{"formula": "Co4Ag2AlSn", "sg": "P4/mmm", "case": "1 + 1 superlattice", "xc": "LDA", "remark": "doubtful", "ΔH_f [eV per atom]": 0.11}
{"formula": "ordered Ta0.5Nb0.5Mo3", "sg": "P4/mmm", "case": "2/2 superlattice", "xc": "LDA", "remark": "doubtful: it includes the strain energy of another functional's geometry", "ΔH_f [eV per atom]": -0.09}